dissociative electron attachment to gas-phase SnCl₃I yielding I⁻ and SnCl₃ by ωB97M-V//ωB97X-D3(BJ) (remark: not checked against measurements) => thermochemical threshold energy at 0 K -0.59 eV